Computed values

compound & case & method & remark & result \\
\hline
C11b WSi2(110) / about 10 Å of melt-quenched TaN / C11b WSi2(110) junction & lowest-energy structure of 3 small-cell samples, stack written from bottom to top, close-packed directions parallel & r2SCAN & a learned potential made the glass & net Bader charge per area of the lower WSi2 -1.9 e/nm²; net Bader charge per area of the TaN 3.8 e/nm²; net Bader charge per area of the upper WSi2 -1.9 e/nm² \\
C11b WSi2(110) / one sheet of graphene / C11b WSi2(110) junction & listed bottom to top, matched 4:13:4 in surface cells, largest strain 1.2%, twist angles 16° then 16° between close-packed rows of neighbouring layers, using the sheet's zigzag rows & r²SCAN+rVV10 & an idealized interface; a lower structure may exist & net Bader charge per area of the lower WSi2 0.4 e/nm²; net Bader charge per area of the graphene -0.8 e/nm²; net Bader charge per area of the upper WSi2 0.4 e/nm² \\